Computed values

With LDA, we obtain for the (11-20) surface of BaMgPdAl (R3m) (11.2 Å film) a density of states within about 0.2 eV of the Fermi energy of 0.789 states/eV per atom. Calculations on a neutral Cl antisite on the S site in cubic K2SCl6 (Fm-3m, No. 225) (periodic cell with 36 atoms) with RS-DDH yield a calculated energy gap between occupied and unoccupied states of 1.665 eV, a net μ_spin per cell of 1 μB and a maximum local spin moment of 0.333 μB. With r2SCAN, we obtain for Pb2CdSSe2 (C2) a volume of 26.3 Å³ per atom. Calculations on an orthorhombic Nb5Ge(010) slab (Cmmm, No. 65) (13.5 Å thick film) with r²SCAN+SOC yield an E_surf of 2.68 J m-2.